compound & space group & case & theory & result & experiment \\
\hline
CaV2O6 & C2/m & -3% (001) biaxial strain & DFT (r2SCAN) & static dielectric constant 10 & unstrained CaV2O6 (C2/m): static permittivity = 10.2 (ceramic, microwave frequency) \\
TiGa & Pnma & - & DFT (LDA) & computed band gap 0.0 eV & - \\